Simulation summary

| Compound | Theory | Remark | Result |
|---|---|---|---|
| tetragonal Nb<sub>3</sub>Si<sub>2</sub> (110)/cubic SrTiO<sub>3</sub> (110) | r2SCAN+rVV10 with HSE06 band edges | this method failed a lab check: a barrier's change between two metals on one substrate | electron barrier 0.09 eV; hole barrier 3.24 eV |
| TiNi<sub>3</sub> in contact with 6H-SiC (0001) | r²SCAN | - | interface energy 1.40 J/m² |
| face-centered cubic Ag (110)/monoclinic Sc<sub>2</sub>Si<sub>2</sub>O<sub>7</sub> (010) junction | r2SCAN+rVV10 | this method failed a lab check: work of separation | work of separation 0.83 J/m² |
| crystalline HfWN<sub>2</sub>/HfSiO<sub>4</sub> | r2SCAN with HSE06 band edges | a learned potential made the glass; doubtful | hole barrier 3.901 eV |
| Fm-3m NbN(100) on F-43m HoNiSb(100) | r2SCAN+rVV10 | this method failed a lab check: work of separation | work of separation 1.86 J/m² |
| Al0.5625Ga0.4375As0.8125P0.1875/GaAs on GaAs(001) | HSE06 with spin–orbit coupling | - | electron barrier from the first layer into the second -0.225 eV; hole barrier from the first layer into the second -0.390 eV; calculated first layer's gap 1.920 eV; calculated second layer's gap 1.304 eV |
| Ti<sub>3</sub>SiC<sub>2</sub> in contact with InAs (001) | r2SCAN with HSE06 band edges | this method failed a lab check: a barrier's change between two contacts on one III–V crystal; this method failed a lab check: a barrier's change between two nitrides or other such compounds on Si or Ge | electron barrier -0.52 eV; hole barrier 0.77 eV |
| tetragonal CuMnAs (001)/chalcopyrite CuAlTe<sub>2</sub> (001) | r2SCAN+rVV10 with HSE06 band edges | this method failed a lab check: a barrier's change between two metals on one substrate | electron barrier 1.76 eV; hole barrier 0.35 eV |